Pt [Fm-3m, No. 225], interstitial F at the 1/2⟨110⟩ 60° dislocation, Burgers vector 1/2⟨110⟩, line along ⟨110⟩, glide plane (111), one defect per 8.3 Å of line
functional: DFT-PBEsol
d_NN(F) in the bulk: 2.06 Å
Löwdin partial charge of F in bulk material: -0.46 e

SiC [F-43m, No. 216], F on C's site at the Si core of the 90° Shockley partial, Burgers vector 1/6⟨112⟩, line along ⟨110⟩, glide plane (111), core structure: glide set, with the double-period reconstruction, one defect per 12.3 Å of line
functional: DFT-r2SCAN
remark: an electronic state is unsure
d_min(F–X) in bulk, X = any neighboring atom, charge state +2: 1.79 Å
Löwdin charge of F in the bulk, charge state +2: -0.43 e
Hirshfeld moment on the F atom in the bulk crystal (q = +2): 0.05 μB

Ta [Im-3m, No. 229], interstitial F at the 1/2⟨111⟩ screw dislocation, Burgers vector 1/2⟨111⟩, line along ⟨111⟩, one defect per 8.5 Å of line
functional: DFT-PBEsol
d_NN(F) in the bulk: 2.05 Å
Löwdin partial charge of F in bulk material: -0.28 e